Co(CO)₂(ads) on (Co,Si)-terminated CoSi(100) with SiCl(ads) already present at 8.5 nm⁻², supercell area of 1.17 nm²; rev-vdW-DF2 (remark: the layer rearranges into a higher form than its reference, and a lower one may exist; the search may have missed a lower arrangement of the layer); smallest bond length between Co of the adsorbate and Si of the surface: 2.24 angstrom; shortest bond between an Co atom of the adsorbate and an Co atom of the surface: 2.58 angstrom; smallest bond length between C of the adsorbate and Co of the surface: 1.86 angstrom; longest cobalt-carbon bond length in the adsorbate: 1.99 angstrom; longest carbon-oxygen bond length in the adsorbate: 1.17 angstrom
atomic Co adsorbed on Co/Si-terminated CoSi2(110); rev-vdW-DF2; smallest bond length between Co of the adsorbate and Si of the surface: 2.33 angstrom; shortest bond between an Co atom of the adsorbate and an Co atom of the surface: 2.61 angstrom